- monoclinic SrAlSiN3 (P2_1): DFT (r2SCAN) E_form -1.47 eV atom⁻¹
- zircon-type LaVO4: DFT (r2SCAN) shear modulus G 35 GPa, Young's modulus E 95 GPa
- TlCl2 (I4/mcm): r²SCAN+rVV10 cell volume per atom 30.4 Å^3/atom
- ZrTiPt2Si2 (Pmn21): DFT (r2SCAN) crystal density 10.40 g/cc, formation energy with respect to competing phases 14 meV atom⁻¹, crystal binding energy relative to isolated atoms 6.32 eV atom⁻¹, electronic DOS g(EF) 0.12 per eV per atom
- orthorhombic LiGaS2 (Pna2_1), gap: G0W0, wavelength: 589, thickness: 500: r²SCAN+rVV10 with independent particles and G0W0's gap, at long wavelengths index of refraction n(λ → ∞) at the independent-particle level 2.09, IPA birefringence Δn(0) in the static limit 0.014
- Y(OH)2F (P-1): hybrid DFT (HSE06) calculated bandgap 7.02 eV
- orthorhombic K2ZnTe2 (Ibam): DFT (PBE) cell volume per atom 36.8 Å^3/atom
- cubic SrTl3 (Pm-3m): DFT (r2SCAN) net magnetic moment μ 0.00 μB/atom
- trigonal NiP2O6 (P-31m): r²SCAN+U cell volume per atom 8.5 Å^3/atom
- C2H8B6O9 (P3121): r²SCAN+rVV10 E_form -1.61 eV atom⁻¹
- hexagonal Mn2Fe2GeP (P-6): DFT (r2SCAN) maximum on-site magnetic moment 3.21 μB, spontaneous magnetization 1.49 T, modulus of the electron spin polarization P(EF) 56 %, energy of the lowest non-ferromagnetic order relative to the ferromagnetic state 60 meV per magnetic atom
- triclinic (H3O)Li2(HSO4)(SO4)·H2O (P1): DFT (r2SCAN) cell volume per atom 9.0 Å^3/atom
- NaVWO6 (P21/m): DFT (r2SCAN) E_form -2.41 eV atom⁻¹
- Cs3Fe2S4 (P2/m): DFT (r2SCAN) cell volume per atom 31.5 Å^3/atom
- cubic K2MnVCl6 (Fm-3m): r²SCAN+U cell volume per atom 25.0 Å^3/atom
- tetragonal RbKCu2F6 (P4/mcc): DFT (r2SCAN) E_form -2.38 eV atom⁻¹